Simulation summary

crystal & case & functional & remark & result \\
\hline
W(110)-(2×1) with 0.5 ML of O in threefold hollow sites & surface W atom (bonded to O and 10 W, and to Cl and Mo of the adsorbate; 1.0 Å below the adsorbate-free surface's top heavy atom) beside reacted MoO2Cl2 (split into ClMoO2 (on W) and Cl (on W)), coverage 0.88 × 10¹⁴ cm⁻² & r2SCAN+rVV10 & other products may be lower & internuclear distance of the tungsten-oxygen bond 2.08 Å; minimum W–W bond length 2.63 Å; maximum bond distance r$_{max}$(W–W) 3.31 Å; distance from surface W to the bonded Cl atom of the adsorbate 2.73 Å; distance from surface W to the bonded Mo atom of the adsorbate 2.86 Å \\
bare Rh(111) & W atom (bonded to O and 4 Cl, and to 2 Rh of the surface) of intact adsorbed WOCl4, coverage 1.01 per nm² & r2SCAN+rVV10 & partly dissociated, with a bond stretched by over 18%; at best metastable, as a reacted form is lower & internuclear distance of the tungsten-oxygen bond 1.74 Å; d$_{min}$(W–Cl) 2.32 Å; d$_{max}$(W–Cl) 2.89 Å; d$_{min}$(W_ads–Rh_surf) 2.45 Å; maximum W–Rh bond distance to the substrate 2.75 Å; vertical offset Δz from the highest non-H atom of the pre-adsorption surface 2.2 Å \\